Calculated properties

| crystal | case | method | remark | length of the new W-O bond in the product [Å] |
|---|---|---|---|---|
| GaN(0001), with OH on three in four of the top Ga atoms and H2O on the rest | reaction O-H* + WF6 → O-WF5* + HF (first ligand exchange), 1.05 nm² cell | r2SCAN+rVV10 | other bonds change too; the polar slab has an unscreened field | 1.79 |